{"formula": "rhombohedral AgScS₂", "sg": "R3m", "case": "(11-20) surface plane, 5.6 Å thick", "xc": "hybrid DFT (HSE06)", "CBM depth below vacuum [eV]": 3.52}
{"formula": "rhombohedral Bi₂Te₂S", "sg": "R-3m", "case": "freestanding sheet, 2-layer-thick film", "xc": "PBEsol+D3(BJ)", "CBM depth below vacuum [eV]": 4.60}
{"formula": "monoclinic HfTiO₄", "sg": "Pc", "case": "(010) surface plane, 15.0 Å thick", "xc": "DFT (PBEsol)", "CBM depth below vacuum [eV]": 4.58}
{"formula": "trigonal MgZnO₂", "sg": "P3m1", "case": "(11-20) surface plane, 9.8 Å thick", "xc": "rSCAN", "CBM depth below vacuum [eV]": 3.46}
{"formula": "tetragonal Mg₃H₂Cl₄", "sg": "I4/mmm", "case": "(100) surface plane, 14.6 Å thick", "xc": "r2SCAN+D4", "CBM depth below vacuum [eV]": 3.24}
{"formula": "rutile TiO2", "sg": "P42/mnm", "case": "(001) surface, 5.9 Å film", "expt.": "TiO2 (rutile, P42/mnm): electron affinity = 4 eV (single crystal, vacuum-reduced n-type, derived using Au work function 4.9 eV, Au Schottky barrier height)", "xc": "DFT (PBE)", "CBM depth below vacuum [eV]": 4.16}
{"formula": "InN", "case": "(10-10) surface slab, ca. 12 Å thick, outermost indium exchanged for gallium", "xc": "HSE06@PBE", "CBM depth below vacuum [eV]": 5.23}
{"formula": "tetragonal GeO₂", "case": "(100) surface plane, 11.1 Å thick", "xc": "DFT-LDA", "CBM depth below vacuum [eV]": 6.73}